Simulation summary

formula  system  method  remark  result
one F atom on free-standing pristine monolayer 1H-WSe2  at the transition state for passing through  rev-vdW-DF2 on r2SCAN+rVV10 geometries  -  total spin magnetic moment 1 μB
corundum (Al2O3)  Ge_{Al}-O_{i} pair, most favourable atomic arrangement for each defect charge  HSE06 hybrid DFT  the pair may not be bound; not checked against measurements  relaxation volume in charge state +1 with the Fermi level at the valence band maximum 9.5 Å3; relaxation volume at charge +1, Fermi level at the bottom of the conduction band 17.7 Å3; dE_f/dε_∥ ((001) biaxial strain, tension positive, charge state +1, EF = E_VBM) -181 meV/%; strain derivative of the defect formation energy for uniaxial stress along [100] (tensile strain positive), charge state +1, EF at the VBM, minimum over defect orientations -83 meV/%; maximum strain derivative of the defect formation energy over orientations, uniaxial tension along [100], charge state +1, Fermi level at the VBM -26 meV/%